We ran r2SCAN on ZnAu2Ta (space group P4/mmm) and found that its width of the hyperbolic region is 0.00 eV and its absorptive part ε_2 of the interband dielectric function averaged from 800 to 2500 nm is 24.
We ran r2SCAN on Zn2Pt3Mg (space group P4/mmm) and found that its width of the hyperbolic region is 0.00 eV and its absorptive part ε_2 of the interband dielectric function averaged from 800 to 2500 nm is 21.
When GaIn4Ag7 (space group C2/m) is calculated with r2SCAN, the width of the hyperbolic region is 0.00 eV and the absorptive part ε_2 of the interband dielectric function averaged from 800 to 2500 nm is 61.
When Y8Si3Te4Se (space group R-3m) is calculated with r²SCAN+rVV10, the width of the hyperbolic region is 0.00 eV and the absorptive part ε_2 of the interband dielectric function averaged from 800 to 2500 nm is 4.1.